DFT results

Formula & Space group & System & Theory & Remark & Result \\
\hline
3C-SiC & F-43m & Be on Si's site, net spin 1 μB at charge -1 and 0 μB at charge -2 & DFT (r2SCAN) & from an extrapolated curve; such values missed their lab check & relaxation energy in charge state -1, from the equilibrium geometry of charge state -2 0.46 eV; Huang–Rhys factor for lattice relaxation after the charge-state change -2 → -1, evaluated in charge state -1 8.0 \\
gallium arsenide & - & complex of a vacant As site and a C atom occupying an As lattice site, net spin 0 μB at charge +2 and 1 μB at charge +1 & DFT (r2SCAN) & one charge is never the lowest (negative U); such values missed their lab check & relaxation energy in charge state +2, from the equilibrium geometry of charge state +1 0.47 eV; Huang–Rhys factor for lattice relaxation after the charge-state change +1 → +2, evaluated in charge state +2 38; effective phonon energy ħΩ in charge state +2, along the +2/+1 configuration coordinate 12 meV; relaxation energy in charge state +1, from the equilibrium geometry of charge state +2 0.33 eV; Huang–Rhys factor for lattice relaxation after the charge-state change +2 → +1, evaluated in charge state +1 29; effective phonon energy ħΩ in charge state +1, along the +2/+1 configuration coordinate 11 meV \\
monoclinic HfO2 & P21/c & Sr on Hf's site next to a vacancy of O, on the O site with 3 Hf neighbours at a mean 2.08 Å, net spin 1 μB at charge +1 and 0 μB at charge 0 & DFT (r2SCAN) & one charge is never the lowest (negative U); one charge would lose its carrier to a band; from an extrapolated curve; such values missed their lab check & relaxation energy in charge state +1, from the equilibrium geometry of charge state 0 0.74 eV; Huang–Rhys factor for lattice relaxation after the charge-state change 0 → +1, evaluated in charge state +1 27 \\